Simulation summary

Crystal, Case, Method, Remark, dTS(H–O) of the bond formed in the reaction [Å], O–H separation at the saddle point for the bond that breaks [Å], N–Hf separation at the saddle point for the bond that breaks [Å], O-Hf interatomic distance at the TS geometry (shorter of two bonds broken in the reaction) [Å], Oxygen–hafnium distance in the transition state for the longer of the two such bonds broken in the reaction [Å], Lower bound on the imaginary frequency of the transition state [cm⁻¹]
a-HfO₂ with a surface OH coverage of 6.7 per nm², "reaction C7H18NO3Si* + H* → C7H19NO3Si at a full inhibitor layer of (3-aminopropyl)triethoxysilane (bound by APTES + H* → SiC7H18NO2* + C2H6O; 1.7 per nm²), slab cell with a surface area of 1.19 nm²", r2SCAN+rVV10, one patch of a glass that a learned potential made; the reference surface relaxed to a lower form, 1.12, 1.37, 2.40, 2.27, 3.70, 549